harmonic phonons in HSE06 (as a correction to r2SCAN's, with PBEsol+U's Born charges) run on orthorhombic CrVO4 (space group Cmcm) finished: root-mean-square displacement of V along one axis at 298 K by HSE06 = 0.06 Å, mean frequency of V's vibrations by HSE06 = 430 cm⁻¹
harmonic phonons in HSE06 (with PBEsol+U's Born charges) run on K3EuV2O8 (space group #11) finished: root-mean-square displacement of V along one axis at 298 K by HSE06 = 0.088 Å, mean frequency of V's vibrations by HSE06 = 431 cm⁻¹